* SrPb₅S₆ [C2/m, no. 12]: r2SCAN shifted to the HSE06 gap+SOC refractive index (589 nm, 42° from c) 4.22, RI at 589 nm (vibration direction 23° from a) 4.28, refractive index at 589 nm for light polarized along b 4.35
* Mn₃CP [Cmcm, no. 63]: DFT (r2SCAN) real part ε1 of the complex permittivity for 633 nm light 1.3, ε″(633 nm) 22
* Sr₂Au₂SbP [P6̄m2, no. 187]: r2SCAN+rVV10 computed bandgap energy 0.00 eV
* KRhSnO₄ [Imma, no. 74]: DFT (r2SCAN) effective hole mass parallel to a 3.1 m₀, mh* along b 12 m₀, c-axis hole effective mass 14 m₀
* Y₂RhIn [P4/mmm, no. 123]: DFT (r2SCAN) interband imaginary permittivity ε″ at 3 eV 13, interband imaginary permittivity ε″ at 5 eV 9.9
* Ba₆As₃P [P2₁/c, no. 14]: r2SCAN+rVV10 electron occupation of the 3p subshell per phosphorus atom 5.0, barycentre of the filled part of the P 3p band referenced to the valence band edge Ev -0.80 eV
* Sc₂Ru₃Sn [Cmmm, no. 65]: DFT (r2SCAN) ⟨ε2^inter⟩ (800–2500 nm) 21
* K₃CaIrO₆ [R3̄c, no. 167]: DFT (r2SCAN) heat of formation -1.64 eV atom⁻¹
* CaZrO3 [P4/mbm]: r2SCAN shifted to the HSE06 gap refractive index at 589 nm (E ⊥ c) 2.02, refractive index at 589 nm for light polarized along c 2.03; vs experimental value: CaZrO3 (orthorhombic perovskite, Pnma): refractive index = 2.05 (at 589 nm, least principal value), refractive index = 2.06 (at 589 nm, greatest principal value)
* La₆Ge₃TeS₂ [C2/m, no. 12]: r2SCAN+rVV10 average Bader charge of La 1.60 e, average Bader charge of Ge -1.81 e, average Bader charge of Te -1.28 e, average Bader charge of S -1.43 e
* CoNi2Zn [Cmmm]: DFT (r2SCAN) interband imaginary permittivity ε″ at 3 eV 11, interband imaginary permittivity ε″ at 5 eV 6.8
* YbBiO2I [P21/m]: DFT (r2SCAN) heat of formation -1.95 eV atom⁻¹